Calculated properties

- freestanding (010)-oriented Hf$_{0.5}$Zr$_{0.5}$O$_{2}$ thin film 6 cation layers thick, cut from the ferroelectric orthorhombic Pca2_1 phase, clean slab, c as the polar axis, Hf layers alternating with Zr layers: HSE06 on r2SCAN+rVV10 geometries (remark: not checked against measurements) specific surface energy (mean of both faces) 1.83 J/m², energy with respect to the bulk monoclinic (P21/c) phase 571.8 meV per cation, relative energy of the parent bulk polymorph, referenced to bulk monoclinic P21/c 66.5 meV per cation, magnitude of the vacuum-level offset between the two faces 0.00 eV
- freestanding (001)-oriented tetragonal ZrO$_{2}$ (P42/nmc) thin film with a thickness of 2 cation layers, indexed with a = 3.6 Å, b = 3.6 Å, c = 5.2 Å, slab cell relaxed in plane, per-area values normalized to the as-cut area, no adsorbates: r2SCAN on r2SCAN+rVV10 geometries (remark: not checked against measurements) specific surface energy (mean of both faces) 0.75 J/m², energy with respect to the bulk monoclinic (P21/c) phase 683.8 meV per cation, relative energy of the parent bulk polymorph, referenced to bulk monoclinic P21/c 79.8 meV per cation, magnitude of the vacuum-level offset between the two faces 0.00 eV
- vacuum-separated HfO$_{2}$ (101) slab containing 7 cation planes and constructed from the nonpolar orthorhombic structure (space group Pbcn), Miller indices referred to a 4.9 × 5.7 × 5.2 Å cell, clean surface: HSE06 on r2SCAN+rVV10 geometries (remark: not checked against measurements) specific surface energy (mean of both faces) 1.65 J/m², energy with respect to the bulk monoclinic (P21/c) phase 664.5 meV per cation, relative energy of the parent bulk polymorph, referenced to bulk monoclinic P21/c 65.5 meV per cation, magnitude of the vacuum-level offset between the two faces 0.33 eV